* Ti2MoRu (space group Fm-3m): r²SCAN density 8.086 g/cm³, mean distance to the nearest neighbour 2.693 Å, lattice constant a 6.219 Å, mean distance from the Ti site to its 8 nearest neighbours 2.693 Å
* CaSnF6 (space group P312): GGA-PBEsol volume 15.5 Å³ per atom